Simulation summary

formula & space group & method & remark & mixing energy relative to TiNb$_2$Ru$_3$ and TiNb$_2$Ni$_3$ in the P4/mmm structure [meV atom⁻¹] \\
\hline
RuNi$_5$Nb$_4$Ti$_2$ & I4mm, #107 & BEEF-vdW & doubtful: the cell and its end members may not have kept one structure & -2.836 \\